LaSc4Zn5 in #123 was studied in DFT (r2SCAN), where its interband ε_2 averaged over 800–2500 nm equals 21.

Within DFT (r2SCAN), Y2Rh5SnB2 in #127 is found to have an interband ε_2 averaged over 800–2500 nm of 31.

CaPd5Bi2 in #139 was studied in DFT (r2SCAN), where its interband ε_2 averaged over 800–2500 nm equals 45.

Within DFT (r2SCAN), Ti2VFe in #123 is found to have an interband ε_2 averaged over 800–2500 nm of 28.

Ti3NbMn in C2/m was studied in DFT (r2SCAN), where its interband ε_2 averaged over 800–2500 nm equals 52.

Within DFT (r2SCAN), Pd3PtGe in C2/m is found to have an interband ε_2 averaged over 800–2500 nm of 46.

TiTa2Rh9 in #123 was studied in DFT (r2SCAN), where its interband ε_2 averaged over 800–2500 nm equals 34.

Within DFT (r2SCAN), Ti3SnB in #194 is found to have an interband ε_2 averaged over 800–2500 nm of 35.

ZrTa2B4 in #71 was studied in DFT (r2SCAN), where its interband ε_2 averaged over 800–2500 nm equals 36.

La2Cu4AlSi3 in #115 was studied in DFT (r2SCAN), where its interband ε_2 averaged over 800–2500 nm equals 23.

Within DFT (r2SCAN), Pt2VAl in #123 is found to have an interband ε_2 averaged over 800–2500 nm of 31.

HfZr4O in #15 was studied in DFT (r2SCAN), where its interband ε_2 averaged over 800–2500 nm equals 40.

ScCuIn2 in #63 was studied in DFT (r2SCAN), where its interband ε_2 averaged over 800–2500 nm equals 31.

CaCoBN in #129 was studied in DFT (r2SCAN), where its interband ε_2 averaged over 800–2500 nm equals 17.

Within DFT (r2SCAN), Sc4GePTe2 in P2/m is found to have an interband ε_2 averaged over 800–2500 nm of 5.9.

Within DFT (r2SCAN), Zr2NiAl in #11 is found to have an interband ε_2 averaged over 800–2500 nm of 40.

Cr2AsSe in P-6m2 was studied in DFT (r2SCAN), where its interband ε_2 averaged over 800–2500 nm equals 17.

Within DFT (r2SCAN), Nb3AuSn in #11 is found to have an interband ε_2 averaged over 800–2500 nm of 47.

Within DFT (r2SCAN), V2MnAl in #71 is found to have an interband ε_2 averaged over 800–2500 nm of 23.

Within DFT (r2SCAN), Ba2Pt6SiAs in #166 is found to have an interband ε_2 averaged over 800–2500 nm of 26.

Ca2PtGa10 in I4/mmm was studied in DFT (r2SCAN), where its interband ε_2 averaged over 800–2500 nm equals 33.

Within DFT (r2SCAN), Sc2Rh5Si in #55 is found to have an interband ε_2 averaged over 800–2500 nm of 40.

Within DFT (r2SCAN), Zr2Pd9Ge in #123 is found to have an interband ε_2 averaged over 800–2500 nm of 33.

Y2TiIr4Si3 in #115 was studied in DFT (r2SCAN), where its interband ε_2 averaged over 800–2500 nm equals 26.